Calculated properties

At the HSE06 level, Rb2LaSbTe3S (space group Pm) shows a volume per atom of 37.6 Å³/atom.

At the HSE06 level, Au₂NiSn intermetallic (space group P4/mmm) shows a volume per atom of 17.4 Å³/atom.

At the HSE06 level, yttrium zirconium oxide (Y₂Zr₂O₇) (space group Fd-3m) (under uniaxial strain of +3.6% in the [001] direction) shows a volume per atom of 13.3 Å³/atom.

According to PBEsol, mercury tungsten nitride (Hg₃WN₄) (space group I-42m) (under uniaxial strain of -2% in the [001] direction) has a volume per atom of 15.7 Å³/atom.